Simulation summary

According to DFT-LDA, a neutral V(Ge) center (site 7 of 13) in Sn₃Ge₁₃ (Cm, #8) (tin-rich, 48 atoms/cell) (remark: doubtful: it includes the strain energy of another functional's geometry) has a formation energy E_f of 2.57 eV. At the DFT (PBEsol) level, a neutral V(Ga) center (site 5 of 5) in Ga₈PAs₇ (Pmm2, #25) (32-atom supercell, elemental reference states) shows a formation energy E_f of 3.47 eV. According to HSE06 hybrid DFT, a neutral V(Sc) center in ZnAu₂Sc₂Mg₃ (P4̄m2, #115) (32-atom supercell, elemental reference states) (remark: doubtful: it includes the strain energy of another functional's geometry) has a formation energy E_f of 0.89 eV. At the r2SCAN+D3(BJ) level, a neutral V(In) center in BiIn₂RuO₈ (Cmmm, #65) (24-atom supercell, elemental reference states) (remark: doubtful: it includes the strain energy of another functional's geometry) shows a formation energy E_f of 7.61 eV.